First-principles data

r²SCAN ΔSCF on r²SCAN+rVV10 geometries run on bare α-Al2O3(0001), surface Al atom (bonded to 3 O, and to N of the adsorbate; 0.4 Å above the adsorbate-free surface's top heavy atom) beside intact adsorbed NH, coverage 0.73 per nm² finished: Al 2p3/2 binding energy shift relative to the substrate peak = -0.04 eV, ΔBE_initial(Al 2p3/2) vs. substrate peak = -0.43 eV, Al 2p3/2 core-level shift from the substrate line (final-state part only) = 0.39 eV